Simulation summary

rhombohedral zinc metasilicate (R32), neutral Si vacancy defect, 40-site supercell; DFT-r2SCAN; cell spin magnetic moment: 4 μB; maximum spin magnetic moment on a single atom: 0.423 μB
orthorhombic Sr2OI2 (Ibam), substitutional S impurity at the I site, 1-in-12 replacement; DFT-PBEsol; cell spin magnetic moment: 1 μB; maximum spin magnetic moment on a single atom: 0.554 μB
tetragonal NiAgAl2 intermetallic (P4/mmm), substitutional Fe impurity at the Ni site, 1-in-8 replacement; PBEsol+SOC (remark: doubtful); cell spin magnetic moment: 1.139 μB
LaCo (P63/mmc), Ir substituting for Co, 1 in 16; DFT-r2SCAN (remark: doubtful); cell spin magnetic moment: 7.976 μB
trigonal GaAl5P5As (P3m1), substitutional Si impurity at the Al site (site 4 of 5), 1-in-20 replacement; DFT-PBEsol (remark: doubtful); cell spin magnetic moment: 0.096 μB; maximum spin magnetic moment on a single atom: 0.011 μB
monoclinic potassium octahydrotriborate (P21/m), substitutional Zn impurity at the B site (4-fold site), 16.7% Zn doping; MGGAC; cell spin magnetic moment: 0.999 μB; maximum spin magnetic moment on a single atom: 0.211 μB
MnZn3Te4 (P-42m), Cu substituting for Zn (site 2 of 2), 1 in 12; DFT-r2SCAN (remark: doubtful); cell spin magnetic moment: 0.407 μB; maximum spin magnetic moment on a single atom: 4.453 μB
monoclinic copper iron iodide (CuFeI4) (C2), substitutional Ru impurity at the Fe site, 1-in-6 replacement; DFT-PBEsol (remark: doubtful: a missing or small moment may come from starting with too little spin, or none); cell spin magnetic moment: 4 μB
orthorhombic silver cobalt fluoride (AgCoF4) (Cmmm), substitutional Zn impurity at the Co site, 1-in-4 replacement; r2SCAN+rVV10 (remark: not the ground state); cell spin magnetic moment: 11 μB; maximum spin magnetic moment on a single atom: 3.059 μB
hexagonal NbAu2 intermetallic (P6/mmm), substitutional Fe impurity at the Au site, 1-in-18 replacement; DFT-PBEsol (remark: doubtful); cell spin magnetic moment: 1.061 μB
trigonal niobium vanadium iodide (NbVI6) (P-31m), neutral vanadium on the I site, 24-site supercell; r2SCAN+D3(BJ) (remark: doubtful); cell spin magnetic moment: 5.953 μB; maximum spin magnetic moment on a single atom: 2.630 μB
double perovskite strontium aluminum tantalate (Fm-3m), substitutional In impurity at the Sr site, 25% In doping; DFT-PBEsol (remark: doubtful); cell spin magnetic moment: 0.309 μB; maximum spin magnetic moment on a single atom: 0.097 μB